hybrid DFT (HSE06) run on trigonal YOF, interstitial Ta (remark: further charges may be stable) finished: ε(+5/+3) − E_v = 2.47 eV, E_c − ε(+5/+3) = 4.17 eV, ε(+3/+2) − E_v = 3.63 eV, E_c − ε(+3/+2) = 3.01 eV, ε(+2/+1) − E_v = 4.00 eV, E_c − ε(+2/+1) = 2.65 eV
DD-RSH-CAM run on FeSi-type RuSi (P213, no. 198), Si-site Ga finished: ε(0/-1) − E_v = 0.01 eV, E_c − ε(0/-1) = 0.49 eV
hybrid DFT (HSE06) run on heidornite (Na2Ca3B5O18S2H2Cl), Cl-site Se finished: ε(+3/+2) − E_v = 1.23 eV, E_c − ε(+3/+2) = 6.28 eV, ε(0/-1) − E_v = 3.27 eV, E_c − ε(0/-1) = 4.24 eV
DD-RSH-CAM run on α-quartz-type GaAsO4 (P3121, no. 152), interstitial H (remark: further charges may be stable) finished: ε(+1/0) − E_v = 6.48 eV, E_c − ε(+1/0) = 1.47 eV, ε(0/-1) − E_v = 6.77 eV, E_c − ε(0/-1) = 1.18 eV